Calculations on YAgSSe [P21, #4] (under 4 GPa) with mTASK yield a calculated E_g (direct) of 2.053 eV.

Calculations on BeK2F4 [I-42m, #121] with DFT (PBEsol) yield a calculated bandgap of 6.40 eV.

With DFT-LDA, we obtain for GaAl3P3As [R3m] (on the lattice of GaAl3P3Sb) a second-order elastic constant C13 of 25.87 GPa, a second-order elastic constant C33 of 143.4 GPa, a second-order elastic constant C44 of 42.26 GPa, a Poisson's ratio from the Hill-averaged bulk and shear moduli of 0.207, a polycrystalline longitudinal sound velocity of 6.493 km s⁻¹ and a S-wave velocity of the polycrystalline material of 3.945 km s⁻¹.

With DFT (PBEsol), we obtain for EuSi2 (europium disilicide) [I41/amd, #141] a total magnetic moment per atom of 2.28 μB/atom.